{"compound": "the gas-phase dissociative electron attachment e⁻ + PhCOOH → Ph⁻ + HOCO", "system": "parent molecule: benzoic acid", "method": "ωB97M-V//ωB97X-D3(BJ)", "remark": "not checked against measurements", "thermochemical threshold energy at 0 K [eV]": 3.55}
{"compound": "gas-phase dissociative electron attachment e⁻ + ZnEt(OtBu) → ZnEt⁻ + OtBu", "method": "r2SCAN-D4//ωB97X-D3(BJ)", "remark": "not checked against measurements", "thermochemical threshold energy at 0 K [eV]": 2.94}
{"compound": "gas-phase dissociative electron attachment e⁻ + PH2(NHtBu) → PH2⁻ + NHtBu", "method": "r2SCAN-D4//ωB97X-D3(BJ)", "remark": "not checked against measurements", "thermochemical threshold energy at 0 K [eV]": 1.64}
{"compound": "the gas-phase dissociative electron attachment e⁻ + SiMe3(NCO) → SiMe2(NCO) + CH3⁻", "method": "PBE0-D3(BJ)//ωB97X-D3(BJ)", "remark": "not checked against measurements", "thermochemical threshold energy at 0 K [eV]": 3.89}
{"compound": "gas-phase ion-pair formation e⁻ + GaCpCl2 → GaCpCl⁺ + Cl⁻ + e⁻", "method": "ωB97M-V//ωB97X-D3(BJ)", "remark": "not checked against measurements", "thermochemical threshold energy at 0 K [eV]": 6.99}
{"compound": "gas-phase ion-pair formation e⁻ + SnCl2(NCMe) → SnCl(NCMe)⁺ + Cl⁻ + e⁻", "system": "NCMe: acetonitrile", "method": "B2GP-PLYP-D3(BJ)//ωB97X-D3(BJ)", "remark": "not checked against measurements", "thermochemical threshold energy at 0 K [eV]": 6.39}
{"compound": "gas-phase dissociative electron attachment e⁻ + [AlMe2(OiPr)]2 → AlMe2(OiPr)⁻ + AlMe2(OiPr)", "method": "B2GP-PLYP-D3(BJ)//ωB97X-D3(BJ)", "remark": "not checked against measurements", "thermochemical threshold energy at 0 K [eV]": 2.76}
{"compound": "dissociative attachment of a free electron to C₂Cl₄ (gas phase, products CCl₂CCl⁻ and Cl)", "system": "parent molecule: tetrachloroethylene", "method": "B2GP-PLYP-D3(BJ)//ωB97X-D3(BJ)", "remark": "not checked against measurements", "thermochemical threshold energy at 0 K [eV]": 1.21}
{"compound": "I⁻ + F channel of DEA to gaseous IF", "method": "CCSD(T)//ωB97X-D3(BJ)", "remark": "not checked against measurements", "thermochemical threshold energy at 0 K [eV]": -0.23}
{"compound": "gas-phase dissociative ionization e⁻ + AlMe2(SiH3) → AlMe2 + SiH3⁺ + 2 e⁻", "method": "PBE0-D3(BJ)//ωB97X-D3(BJ)", "remark": "not checked against measurements", "thermochemical threshold energy at 0 K [eV]": 11.14}
{"compound": "AlHF + Cl⁻ channel of DEA to gaseous AlHFCl", "method": "ωB97M-V//ωB97X-D3(BJ)", "remark": "not checked against measurements", "thermochemical threshold energy at 0 K [eV]": 1.57}
{"compound": "appearance of Cl⁺ from gaseous HfCl(OH)₃ under electron impact (co-products: Hf(OH)₃ + 2 e⁻)", "method": "ωB97M-V//ωB97X-D3(BJ)", "remark": "not checked against measurements", "thermochemical threshold energy at 0 K [eV]": 18.40}
{"compound": "gas-phase dissociative electron attachment e⁻ + HfEt(NMe2)2 → HfEt(NMe2)⁻ + NMe2", "method": "PBE0-D3(BJ)//ωB97X-D3(BJ)", "remark": "not checked against measurements", "thermochemical threshold energy at 0 K [eV]": 3.61}
{"compound": "gas-phase dissociative ionization e⁻ + SnCl2(thf) → SnCl(thf)⁺ + Cl + 2 e⁻", "system": "thf: tetrahydrofuran", "method": "r2SCAN-D4//ωB97X-D3(BJ)", "remark": "not checked against measurements", "thermochemical threshold energy at 0 K [eV]": 10.08}
{"compound": "dissociative attachment of a free electron to CH₂FO (gas phase, products CH₂F⁻ and O)", "system": "parent molecule: fluoromethoxy radical", "method": "PBE0-D3(BJ)//ωB97X-D3(BJ)", "remark": "not checked against measurements", "thermochemical threshold energy at 0 K [eV]": 4.40}
{"compound": "appearance of I⁺ from gaseous SnFI under electron impact (co-products: SnF + 2 e⁻)", "method": "ωB97M-V//ωB97X-D3(BJ)", "remark": "not checked against measurements", "thermochemical threshold energy at 0 K [eV]": 13.00}